DFT results

PW91 predicts that a substitutional Mn dopant (Mn_Os) in Os [P6₃/mmc] (1 in 36) (remark: doubtful) has a density of states within about 0.4 eV of the Fermi energy of 0.589 states/eV per atom.

GGA-PBE gives a neutral vacant N site (Va_N) in In₂CN [R3̄m] (28-atom cell) a density of states within about 0.4 eV of the Fermi energy of 0.364 states/eV per atom.